formula  symmetry  functional  result
RbHgF  #129  r2SCAN+rVV10  electron effective mass in the ab plane 0.14 m₀; electron effective mass along the c axis 8.2 m₀
BaCuZnF7  P21/c  DFT-r2SCAN  a-axis electron effective mass 8.4 m₀
SrFe12O19  P63/mmc  r2SCAN+U  electron effective mass in the ab plane 4.0 m₀; electron effective mass along the c axis 5.2 m₀
Na₄BiPu₃S₈  #166  DFT-r2SCAN  electron effective mass in the ab plane 8.5 m₀; electron effective mass along the c axis 33 m₀